{"formula": "Ba₂GeTe₃", "sg": "P3̄m1", "xc": "GGA-PBEsol", "average electron effective mass [mₑ]": 0.23}